When the band of the bend of OH bonded to Si (the highest in wavenumber of 3 such; one mode per cell) at the reacting site before the step O-H* + SiMe3(NMe2) → O-SiMe2(NMe2)* + CH4 on amorphous SiO₂ surface model (OH coverage = 4.1 nm⁻²) (1.5 nm² cell) is calculated with r2SCAN+rVV10 (remark: such values missed their lab check in r2SCAN+rVV10; one small patch, and a learned potential made the glass), the harmonic wavenumber is 1142 cm-1 and the harmonic wavenumber with D in place of H is 856 cm-1.